Calculated properties

Rh1 Si1 (No. 198), unsupported nanowire of diameter 0.64 nm with its axis along [111], made, modeled as a periodic Rh10Si10 cell of 20 atoms; r²SCAN; share of the bulk's bonds lost in the ideal cut (bonds of up to 2.98 Å): 39 %; share of undercoordinated atoms in the ideal cut: 90 %
Pt (No. 225), unsupported nanowire of diameter 0.44 nm with its axis along [111], made, 7 atoms in one repeat length; GGA-PBEsol; share of the bulk's bonds lost in the ideal cut (bonds of up to 3.32 Å): 57 %; share of undercoordinated atoms in the ideal cut: 100 %